α-AlF3(11-20), reaction Al* + 3 F* + 3 HNMe2(g) → Al vacancy + Al(NMe2)3(g) + 3 HF(g) at a top Al atom (originally bonded to 5 F), 1.39 nm² cell
functional: rev-vdW-DF2//r²SCAN+rVV10
remark: r2SCAN+rVV10 missed its lab check on which materials etch
overall reaction energy, normalized per atom removed: 6.54 eV